DFT results

With transition-state theory on r2SCAN+rVV10, we obtain for one CO2 molecule in low-density SiO$_{2}$ glass (at one cell's bottleneck, in a ring of 9 Si and 9 O atoms, centred 2.34 Å from the nearest atom of the undisturbed glass, closest contact C to O 2.56 Å) (remark: not checked against measurements; the glass is a bond-switching model; uncertain by an order of magnitude or more; a real film may be far more permeable) a log10 permeability coefficient (mol m⁻¹ s⁻¹ Pa⁻¹) for that cell at 200 °C, dilute gas of -19.8, a log10 permeability coefficient (mol m⁻¹ s⁻¹ Pa⁻¹) for that cell at 400 °C, dilute gas of -18.4 and a log10 permeability coefficient (mol m⁻¹ s⁻¹ Pa⁻¹) for that cell at 900 °C, dilute gas of -16.9. With transition-state theory on rev-vdW-DF2 on r2SCAN+rVV10 geometries, we obtain for one Ar atom in hydrogenated amorphous silicon carbonitride (SiCN:H) with 39% H (modelled as Si36N22C28H54) (remark: not checked against measurements; the glass is a bond-switching model; uncertain by an order of magnitude or more; a real film may be far more permeable; in some cells the top is approximate, as no saddle converged) a log₁₀[P/(mol m⁻¹ s⁻¹ Pa⁻¹)] for the dilute gas at 25 °C, 5-cell median of -26.3, a log₁₀[P/(mol m⁻¹ s⁻¹ Pa⁻¹)] for the dilute gas at 200 °C, 5-cell median of -21.8 and a log₁₀[P/(mol m⁻¹ s⁻¹ Pa⁻¹)] for the dilute gas at 400 °C, 5-cell median of -19.5. With transition-state theory on r2SCAN+rVV10, we obtain for one HF molecule in carbon-doped oxide (SiCOH) with two CH3 for every three Si (amorphous Si$_{27}$C$_{18}$O$_{45}$H$_{54}$ model) (at one cell's bottleneck, centred 1.49 Å from the nearest atom of the undisturbed glass, closest contact H to O 1.56 Å) (remark: not checked against measurements; the glass is a bond-switching model; may hold only below about 10^3 Pa; what the saddle joins is unconfirmed; a lower path may be missing; the top is approximate, as no saddle converged; uncertain by an order of magnitude or more; a real film may be far more permeable) a log10 permeability coefficient (mol m⁻¹ s⁻¹ Pa⁻¹) for that cell at 25 °C, dilute gas of -14.2. With transition-state theory on r2SCAN+rVV10, we obtain for one HCl molecule in Si$_{30}$C$_{10}$O$_{55}$H$_{30}$ model of organosilicate glass (SiCOH) with a methyl-to-silicon ratio of 1:3 (at one cell's bottleneck, centred 1.13 Å from the nearest atom of the undisturbed glass, closest contact H to O 1.73 Å) (remark: not checked against measurements; the glass is a bond-switching model; may hold only below about 10^5 Pa; the top is approximate, as no saddle converged; uncertain by an order of magnitude or more; a real film may be far more permeable) a log10 permeability coefficient (mol m⁻¹ s⁻¹ Pa⁻¹) for that cell at 25 °C, dilute gas of -22.7. Calculations on one He atom in Si$_{32}$C$_{16}$O$_{48}$H$_{32}$ supercell representing OSG (SiCOH) with one CH$_{2}$ bridge per three oxygen bridges with transition-state theory on PBE0-D3(BJ) on r2SCAN+rVV10 geometries (remark: not checked against measurements; the glass is a bond-switching model; uncertain by an order of magnitude or more; a real film may be far more permeable) yield a log₁₀[P/(mol m⁻¹ s⁻¹ Pa⁻¹)] for the dilute gas at 25 °C, 5-cell median of -16.2, a log₁₀[P/(mol m⁻¹ s⁻¹ Pa⁻¹)] for the dilute gas at 200 °C, 5-cell median of -14.8 and a log₁₀[P/(mol m⁻¹ s⁻¹ Pa⁻¹)] for the dilute gas at 400 °C, 5-cell median of -14.1.